Simulation summary

Crystal & Space group & observed & Functional & Calculated E$_{g}$ [eV] \\
\hline
Sr$_{2}$Ta$_{2}$O$_{7}$ & C2/m, no. 12 & Sr2Ta2O7 (Cmcm): band gap = 4.6 eV (powder) & MS2 & 4.71 \\